PBEsol predicts that Nb2CSb MAX phase has a DOS within ~0.2 eV of EF of 0.562 states/eV per atom, a Hill-averaged shear modulus GH of 83.88 GPa, a Hill-averaged Young's modulus of 219.4 GPa, a c11 of 270.4 GPa, a c12 of 129.8 GPa and a c13 of 157.7 GPa.
PBEsol predicts that Ca2MgSe3 in Cc has a me* of 0.27 m_0.
r2SCAN predicts that ordered Pd5Zn0.5Hg0.5 in C2/m (remark: without LO-TO splitting) has a top zone-centre optical mode of 214 cm^-1.
r2SCAN+SOC predicts that ordered Hf0.2Zr0.8 in Immm ((010) biaxial strain, ε = +2%) has a mean atomic volume of 24 Å^3/atom.